DFT results

| crystal | space group | case | theory | remark | result |
|---|---|---|---|---|---|
| (100) AlZnLa surface | C2/m, no. 12 | 7.6 Å film | r2SCAN+SOC | - | DOS near E_F (about ±0.2 eV) 0.743 states/eV per atom |
| CoTaTe5 | Cmcm, no. 63 | free-standing 2D crystal, 1 layer | MS-B86bl | - | DOS near E_F (about ±0.2 eV) 0.490 states/eV per atom |
| (110) AgCaSr surface | C2/m, no. 12 | 8.1 Å film | LDA | - | DOS near E_F (about ±0.2 eV) 0.662 states/eV per atom |
| Sc5Rh4Sn | P4/mmm | - | HSE | - | DOS near E_F (about ±0.2 eV) 0.225 states/eV per atom |
| GaCu2PtSc4 | R-3m, no. 166 | - | HSE | - | DOS near E_F (about ±0.2 eV) 0.531 states/eV per atom |
| ZrTe3 | P21/m, no. 11 | free-standing 2D crystal, 3 layers | SCAN+rVV10 | - | DOS near E_F (about ±0.2 eV) 0.267 states/eV per atom |
| (110) rutile MoO2 surface | - | 10.4 Å film | r²SCAN | - | DOS near E_F (about ±0.2 eV) 0.396 states/eV per atom |
| (100) CuHfSiAs surface | P4/nmm, no. 129 | 3.6 Å film | HSE | - | DOS near E_F (about ±0.2 eV) 0.238 states/eV per atom |
| (010) CdNa6Ge2 surface | C2/m, no. 12 | 10.4 Å film | vdW-DF-cx | - | DOS near E_F (about ±0.2 eV) 0.207 states/eV per atom |
| (100) NiCoRu surface | C2/m, no. 12 | 5.2 Å film | HISS | - | DOS near E_F (about ±0.2 eV) 0.423 states/eV per atom; spin polarization near E_F -30.80 %; maximum site-projected spin moment 2.102 μ_B |
| Sr2MgAu | - | (110) film, about 8 Å thick (on the ordered crystal's own axes), with Pt for the outermost Au | r²SCAN | doubtful | DOS near E_F (about ±0.2 eV) 0.710 states/eV per atom |
| (100) CuAg2Au5 surface | I4/mmm, no. 139 | 10.0 Å film | HSE | doubtful | DOS near E_F (about ±0.2 eV) 0.236 states/eV per atom |
| TiV2 | I4/mmm | (110) surface, 10.7 Å film | HSEsol | - | DOS near E_F (about ±0.2 eV) 0.873 states/eV per atom |
| Zr2CrN3 | Immm | (010) surface, 9.0 Å film | HSE | - | DOS near E_F (about ±0.2 eV) 0.195 states/eV per atom; spin polarization near E_F -35.38 %; maximum site-projected spin moment 3.062 μ_B |
| (11-20) RuMo2TiN4 surface | P-3m1, no. 164 | 4.3 Å film | GGA-PBEsol | - | DOS near E_F (about ±0.2 eV) 0.586 states/eV per atom |
| CaIr2Zn4 | I4/mmm | (101) surface, 4.1 Å film | GGA-PBEsol | - | DOS near E_F (about ±0.2 eV) 0.509 states/eV per atom |
| (101) δ′-Ti2N surface | - | 11.2 Å film | r2SCAN+rVV10 | - | DOS near E_F (about ±0.2 eV) 0.709 states/eV per atom |
| HfGe2 | - | (100) film, about 8 Å thick | optB88-vdW | - | DOS near E_F (about ±0.2 eV) 0.680 states/eV per atom |
| (001) PtIr2Ge4 surface | C2/m, no. 12 | 16.9 Å film | SOGGA | - | DOS near E_F (about ±0.2 eV) 0.429 states/eV per atom |
| (110) La5CS4 surface | I4/m, no. 87 | 19.3 Å film | HSE | - | DOS near E_F (about ±0.2 eV) 0.346 states/eV per atom |
| (010) Cu2I3 surface | Cc, no. 9 | 18.4 Å film | BEEF-vdW | - | DOS near E_F (about ±0.2 eV) 0.988 states/eV per atom |
| (001) Rh3V2 surface | Immm, no. 71 | 13.7 Å film | r2SCAN+SOC | - | DOS near E_F (about ±0.2 eV) 1.030 states/eV per atom |
| MnCoPtGa | F-43m | (110) surface, 4.2 Å film | HSE | - | DOS near E_F (about ±0.2 eV) 0.331 states/eV per atom; spin polarization near E_F -25.84 %; maximum site-projected spin moment 4.262 μ_B |
| ZrRhAu | I4mm | (100) surface, 8.5 Å film | MGGAC | - | DOS near E_F (about ±0.2 eV) 0.612 states/eV per atom |